Compound	Space group	Theory	E_form [eV/atom]
Li2ZnSnTe4	I-42m	r²SCAN+D3(BJ)-ATM	-0.6